{"compound": "V3Mn3GeSi2", "space_group": "Ima2", "method": "GGA-PBE", "magnetic moment per atom [Bohr magnetons per atom]": 0.03}
{"compound": "rhombohedral lanthanum lutetium iron oxide LaLuFe2O6", "space_group": "R32", "method": "r2SCAN meta-GGA", "magnetic moment per atom [Bohr magnetons per atom]": 0.86}